Computed values

| crystal | space group | system | method | Cl vibrational energy ħω (lowest of three modes, frozen host lattice) [meV] | intermediate ħω of the three localized Cl modes in a rigid host lattice [meV] | energy of the highest of the three local vibrational modes of Cl in a frozen host lattice [meV] |
|---|---|---|---|---|---|---|
| cubic AlSc | Pm-3m | Cl bound to the Sc vacancy, Cl coordination: 1 Al + 4 Sc, one Al relocated (Al site → Sc site) | r²SCAN | 22 | 35 | 38 |